Calculated properties

compound, space group, system, method, remark, result
diamond cubic Si, Fd-3m, "Au on Si's site next to interstitial H, charge 0, Cs symmetry", RPBE at r2SCAN's lattice, the ground state's spin is unsure, "H–Si bond length at the defect (64-site supercell, single k-point) 1.695 Å"
the reaction SiH(CH3)2* → Si(CH3)2* + H* on Cu(111), -, -, optB88-vdW//rev-vdW-DF2, the same calculation in rev-vdW-DF2 missed its lab check, activation energy (Ea) relative to the adsorbed reactant state 0.39 eV
zinc-blende indium(III) phosphide, -, "Sn_In, in the q = +1 charge state", r2SCAN meta-GGA, -, Sn displacement from the ideal lattice site 0.00 Å
sinoite (disilicon dinitride oxide), -, P_O, DD-RSH-CAM, a further charge may be stable; this method missed its lab check, lowest stable charge state q -1 e
the reaction CH3CH(CH3)NCH* + O* → CH3CH(CH3)NC* + OH* on Ni(111), -, -, r2SCAN+rVV10//rev-vdW-DF2, not checked against measurements, ΔEr (each adsorbed species calculated separately) 0.02 eV
amorphous In-Ga mixed oxide with a molar In-to-Ga ratio of 1:1, -, "Ga atom (bonded to 5 O; 3.42 Å from the defect) at an O vacancy (charge +2; the missing O was bonded to 2 In and 1 Ga; nearest metals In at 2.2 Å, In at 2.4 Å, Ga at 2.8 Å, Ga at 3.1 Å and Ga at 3.4 Å)", r2SCAN meta-GGA, such values missed their lab check; a learned potential made the glass; includes a lasting rearrangement of the glass, gallium-71 quadrupolar coupling C_Q -18.3 MHz; electric-field-gradient (EFG) asymmetry η 0.64
gaseous SiMe(OEt), -, name: ethoxo(methyl)silicon, binary-encounter-Bethe (BEB) theory on Hartree-Fock orbitals with an ωB97M-V threshold, not checked against measurements, total electron-impact ionization cross section at 10 eV 0.468 Å²; total electron-impact ionization cross section at 12 eV 0.986 Å²; total electron-impact ionization cross section at 15 eV 2.04 Å²; total electron-impact ionization cross section at 20 eV 4.87 Å²; total electron-impact ionization cross section at 30 eV 9.01 Å²; total electron-impact ionization cross section at 50 eV 12.4 Å²
the reaction AlH3* → AlH2* + H* on Al/Ir-terminated IrAl(110), -, -, harmonic transition-state theory on optB88-vdW//rev-vdW-DF2, the same calculation in rev-vdW-DF2 missed its lab check on barriers, reactive sticking coefficient at 300 °C (log10) 0.0
"beryllium- and silicon-codoped wurtzite AlN, with 16.7% and 16.7% of cation sites occupied, respectively", -, "zero pressure, one Al32Be8Si8N48 SQS, single-domain state", HSE06 hybrid DFT, the same calculation in r2SCAN+rVV10 missed its lab check, "piezoelectric coefficient d33 4.3 pm/V; piezoelectric coefficient d31 -1.6 pm/V; piezoelectric coefficient d15 -1.5 pm/V; effective d33,f of a film clamped by its substrate, along c 3.38 pm/V"
gaseous ZrCpMe, -, name: (cyclopentadienyl)(methyl)zirconium, binary-encounter-Bethe (BEB) theory on Hartree-Fock orbitals with an ωB97M-V threshold, not checked against measurements; Hartree-Fock's electronic state may differ from DFT's, total electron-impact ionization cross section at 8 eV 0.727 Å²; total electron-impact ionization cross section at 10 eV 1.75 Å²; total electron-impact ionization cross section at 12 eV 3.33 Å²; total electron-impact ionization cross section at 15 eV 5.55 Å²; total electron-impact ionization cross section at 20 eV 9.62 Å²; total electron-impact ionization cross section at 30 eV 15.1 Å²
gaseous CH2=CMeCOOMe, -, name: methyl methacrylate, binary-encounter-Bethe (BEB) theory on Hartree-Fock orbitals with an ωB97M-V threshold, -, maximum total ionisation cross section by electron impact 13.7 Å²
"thermal ALD of CoSi2 on Si-terminated CoSi2(111) from Co(acac)3, then SiHCl3, then H2", -, "doses: 10 Pa for 2 s then 100 Pa for 10 s then 100 Pa for 10 s, with 5 s purges, acac: acetylacetonate", a mean-field microkinetic model on rev-vdW-DF2 (worse than guessing on published processes), "this model missed its lab check; growth from the precursor alone may be false; the model has no sink for the precursor's carbon, so any that stays limits growth; no growth of CoSi2, with solid SiO2 favoured; that may be false, as this functional puts deposition too far uphill", net Co growth per cycle at 300 °C 0.034 atoms/nm²; net Si growth per cycle at 300 °C 0.066 atoms/nm²
hydrolysis of the B–F bond in [B(OH)3–F]⁻ by H2O in aqueous solution, -, "3 further explicit waters, in pure water, dissociative path", DLPNO-CCSD(T)/CBS//B3LYP-D4 plus ωB97M-V/SMD solvation, this method missed its lab check; the change with temperature is unreliable, log10 of the reaction rate per bond in 1/s from the Eyring equation for pure water at 80 °C 4.5; log10 of the reaction rate per bond in 1/s from the Eyring equation for pure water at 160 °C 4.5
clean W(110), -, "tetrakis(dimethylamido)hafnium adsorbed on a full inhibitor layer of ethanethiol (bound by EtSH → C2H5S* + ½ H2; 6.1 per nm²), less one molecule per cell,, 10 Pa gas pressure, 1.48 nm² cell", transition-state theory on optB88-vdW//r2SCAN+rVV10, not checked against measurements; with estimated vibrations, "log10 of the equilibrium fractional coverage by the intact molecule at 250 °C, ignoring reactions -9.2"
a-HfO2/a-SiO2 stack, -, Si atom (bonded to 4 O at 1.60 to 1.65 Å; 3.4 Å from the defect's centre; 2.3 Å into the amorphous SiO2 from the interface) at interstitial H (charge +1; 2.1 Å into the amorphous SiO2 from the interface) in a stack, HSE06 ΔSCF, atoms' shifts narrowly missed their lab check; one small model of the interface; the frozen core made Si's shifts 12% too large in test molecules; not converged with the cell's size, Si 2p binding energy shift with respect to the same atom without the defect 0.27 eV
interstitial H in amorphous In-Zn oxide (In:Zn = 1:3), -, 153-atom sample no. 6, HSE06 (relaxed in HSE06), a learned potential made the glass; not checked against measurements; the RPA puts such levels lower in energy, "(+1/-1) transition level below the conduction band minimum (most stable site for each charge state, hydride only for charge -1) -1.23 eV; depth of the thermodynamic transition level ε(+1/-1) below the CBM, using the most stable site for each charge -1.09 eV"
Heusler Ni2HfAl, Fm-3m, r2SCAN structure, LAK, -, average carrier speed at the Fermi level 4.20 ×10⁵ m/s
shorted metal-ferroelectric-metal structure of Pca2_1 Hf0.5Zr0.5O2(111) with Ru(0001) as top and bottom electrodes, -, "6 cation monolayers, chemically ordered, hcp Ru epitaxially strained to the film, sharp interfaces, monodomain, P referenced to Fm-3m fluorite, 1/4 ML O added at the top interface (1 ML = one per outermost cation), P pointing down", PBEsol on r2SCAN+rVV10 geometries, not checked against measurements; includes any change in the interface's reconstruction, "oxidation energy of the stoichiometric interface (relative to O2 at 0 K, uncorrected) -2.21 eV per O added"
gas-phase dissociation FeCp(SiH3)(CO)2 → FeCp(SiH3)(CO) + CO, -, -, PBE0-D3(BJ)//ωB97X-D3(BJ), not checked against measurements; the double hybrid and the other functionals disagree, BDE at 0 K 1.84 eV
wurtzite AlN with 16.7% Lu on the cation sublattice, -, "(0001) layer biaxially strained by -2%, one Al40Lu8N48 quasirandom cell, no configurational averaging", GGA-PBEsol, the same calculation in r2SCAN+rVV10 missed its lab check, high-frequency dielectric constant perpendicular to the c axis 5.03; electronic dielectric constant along [0001] 5.25
third intermediate in the aqueous cleavage of the Si-O bond of SiF3-OSi(OH)3 (a cluster model of SiO2) by F⁻, -, "3 further explicit waters, etchant at 1 mol/L, associative path; at this point: adduct", ωB97M-V/SMD//B3LYP-D4, -, bond order (Wiberg) of the Si–O linkage to the departing fragment 0.31; partial charge on the central Si from IAO population analysis 1.98 e; IAO atomic charge on the departing O atom -0.85 e
gas-phase ion-pair formation e⁻ + TiCl4(NCMe) → TiCl4⁻ + MeCN⁺ + e⁻, -, NCMe: acetonitrile, ωB97M-V//ωB97X-D3(BJ), not checked against measurements, thermodynamic threshold energy at 0 K 9.13 eV
N on O's site in amorphous Ga2O3, -, -, HSE06 hybrid DFT, "a learned potential made the glass; not checked against measurements, and a related check on crystals missed; a single hole may be bound too weakly", standard deviation over sites of the effective correlation energy U 0.60 eV
shorted metal-ferroelectric-metal structure of Pca2_1 Hf0.5Zr0.5O2(001) with Mo(110) as top and bottom electrodes, -, "8 cation planes thick, ordered alloy, bcc Mo strained to fit the film, single domain, polarization counted from cubic fluorite, with Si in place of all the outermost cations at its top interface, at the bottom electrode", TASK on r2SCAN+rVV10 geometries, the same calculation in r2SCAN+rVV10 missed its lab check; an interface reacted; includes any change in the interface's bonding, Φn(P away from electrode) − Φn(P toward electrode) 0.04 eV